DFT results

OH-terminated amorphous SiO₂ (4.1 OH nm⁻²), butylphosphonic acid adsorbed, A = 1.45 nm² per cell; transition-state theory on ωB97M-V//r2SCAN+rVV10 (remark: not checked against measurements; one patch of a glass that a learned potential made; the slab has a lower form); Arrhenius activation energy of molecular desorption (250 °C): 1.49 eV; log10 of the rate constant of molecular desorption in s⁻¹ (150 °C): 2.9; log10 of the rate constant of molecular desorption in s⁻¹ (250 °C): 6.3; log10 of the rate constant of molecular desorption in s⁻¹ (350 °C): 8.6; log10 of the rate constant of molecular desorption in s⁻¹ (450 °C): 10.2